Simulation summary

SrCdAg5 intermetallic in I-4m2 / r²SCAN / density: 8.413 g/cm³ / mean distance to the nearest neighbour: 2.843 Å / lattice constant a: 7.255 Å / lattice constant c: 5.545 Å / mean distance from the Cd site to its 10 nearest neighbours: 2.934 Å
rock salt calcium selenide in Fm-3m / GGA-PBEsol / density: 3.897 g/cm³ / mean distance to the nearest neighbour: 2.938 Å / lattice constant a: 5.876 Å / mean distance from the Ca site to its 6 nearest neighbours: 2.938 Å [measured: density = 3.8 g/cm³, a = 5.924 Å (rock salt)]
NbAl5 intermetallic in Amm2 / r²SCAN / density: 3.904 g/cm³ / mean distance to the nearest neighbour: 2.802 Å / lattice constant a: 4.689 Å / lattice constant b: 2.834 Å / lattice constant c: 14.59 Å / mean distance from the Nb site to its 12 nearest neighbours: 2.837 Å
BaZn2Ge2 in Fmmm / r²SCAN / density: 6.354 g/cm³ / mean distance to the nearest neighbour: 2.780 Å / lattice constant a: 6.428 Å / lattice constant b: 6.429 Å / lattice constant c: 10.46 Å / mean distance from the Ba site to its 16 nearest neighbours: 3.465 Å